Computed values

With TASK on r2SCAN geometries, we obtain for SiGe (F-43m) with 6.25% of the Si atoms replaced by N (1.5×10²¹ cm⁻³) (ordered alloy, periodic dopants in charge state q = 0, undoped lattice parameters from r2SCAN, w/o SOC) (remark: not checked against measurements; one dopant per cell can't show mixed charge states) a number of free carriers per dopant in the host's bands of 0.00.